Calculated properties

With PBE, we obtain for Pb on the Ta site in TaNbC (tantalum niobium carbide) (P3m1) (11.1% Pb) a density of states within about 0.4 eV of the Fermi level of 0.368 states/eV per atom. Calculations on a neutral Li interstitial in Al2AsSb (R3m) (28-atom cell, from the pure elements) with LDA (remark: doubtful: it includes the strain energy of another functional's geometry) yield a formation energy of 0.07 eV. Calculations on the neutral Si vacancy (next to 3 C) in Si3C (R-3m) (32-atom cell, Si-rich) with r2SCAN yield a formation energy of 3.49 eV. With HSE06@PBE, we obtain for a 4H-SiC(10-10) slab (P6_3mc) (5.4 Å film, hydrogen-capped) a calculated smallest direct gap of 4.210 eV. As measured, bulk SiC (3C, F-43m) has a smallest direct gap of 6.0 eV (298 K). With rev-vdW-DF2, we obtain for orthorhombic GeS (Pnma) a formation energy of -0.40 eV per atom. Experiment gives it a formation enthalpy of -69 kJ/mol (298 K). With MS2, we obtain for a hexagonal close-packed Lu(0001) slab (8.2 Å film) a density of states within about 0.2 eV of the Fermi level of 2.215 states/eV per atom. With r2SCAN, we obtain for the (100) surface of HfO2 (P42/nmc) (10.7 Å film) an ionization energy of 5.98 eV. With MS2, we obtain for a GeSi4C(11-20) slab (P3m1) (3.6 Å film) (remark: doubtful: it includes the strain energy of another functional's geometry) a surface energy of 0.78 J/m². With PBEsol, we obtain for stishovite (SiO2) (P42/mnm) a static dielectric constant of 10.6. In the lab, SiO2 (amorphous, silica glass) shows a static permittivity of 3.8 (298 K). Calculations on the (010) face of Cu2SnS3 (copper tin sulfide) (Cc) (11.6 Å film) with HSEsol (remark: doubtful: the cells may differ in a second way, such as a distortion that only some of them made, so their differences needn't come from the stated change) yield an electron affinity of 5.13 eV. Calculations on YSc3Al2N6 (yttrium scandium aluminum nitride) (P3m1) with PET-OMat-S (machine-learned potential) yield a shear modulus (Hill average) of 122.5 GPa, a Young's modulus (Hill average) of 304.9 GPa, an elastic constant C11 of 378.9 GPa, an elastic constant C12 of 126.4 GPa, an elastic constant C13 of 86.27 GPa and an elastic constant C33 of 431.1 GPa. Calculations on a corundum-type In2O3(0001) slab (7.3 Å film) with LDA yield an ionization energy of 7.35 eV. Measurements on In2O3 (Ia-3) find an ionisation energy of 8.15 eV. With MACE-MPA-0 (machine-learned potential), we obtain for intermetallic TaNb3Cr8 (P3m1) a bulk modulus of 209 GPa. Calculations on PdIr3Si4 (palladium iridium silicide) (Pm) with MACE-MPA-0 (machine-learned potential) yield a volume of 14.6 Å³ per atom. Calculations on a rhombohedral Bi(0001) slab (11.6 Å film) with revPBE (remark: doubtful: it includes the strain energy of another functional's geometry) yield a surface energy of 0.05 J/m². When Bi (phase not stated) is measured, the mean surface energy is 0.55 J/m² (523 K, approximate value). Calculations on the (110) face of EuSrO2 (europium strontium oxide) (P4/mmm) (7.7 Å film) with PBE yield a work function of 2.09 eV. Calculations on the (110) surface of zinc-blende CuCl (F-43m) (9.6 Å film) with HSEsol (remark: doubtful: the cells may differ in a second way, such as a distortion that only some of them made, so their differences needn't come from the stated change) yield a calculated band gap of 2.66 eV. Experiment gives bulk CuCl (F-43m) a band gap of 3.4 eV. With PBE+D3(BJ), we obtain for P on the S site (next to 3 Sb) in SbNbS4 (P-6m2) (1 in 16) a lattice constant a of 3.396 Å, a lattice constant c of 12.35 Å, a mean distance from the doped site to its 3 nearest neighbours of 2.632 Å and a change in volume per atom of 1.973 %. With PBE, we obtain for an intermetallic Pt2NiCd(010) slab (C2/m) (5.5 Å film) a density of states within about 0.2 eV of the Fermi level of 1.706 states/eV per atom. With PBE, we obtain for a sheet of BiSbSe3 a mean distance to the nearest neighbour of 2.864 Å, a height between the outermost atoms of 7.000 Å, a lattice constant a of 4.124 Å, a lattice constant b of 7.153 Å and a mean distance from Se to its 3 nearest neighbours of 2.918 Å. Calculations on the (100) surface of SrCa2F6 (I4/mmm) (3.9 Å film) with PBEsol yield a surface energy of 0.52 J/m². Calculations on Hf2ZrSe5Te (Cm) with PBE+D3(BJ) yield a mean spacing of the layers of 6.204 Å. With PBEsol, we obtain for MnInAlO4 (manganese indium aluminum oxide) (Imma) (remark: not the ground state) a largest spin moment on one atom of 4.384 μB. Calculations on Hf2Si3GeN8 (Cm) with PBEsol yield a density of 7.163 g/cm³, a mean distance to the nearest neighbour of 1.865 Å, a lattice constant a of 10.12 Å, a lattice constant b of 5.827 Å, a lattice constant c of 6.006 Å and a β of the conventional cell of 124.9 °.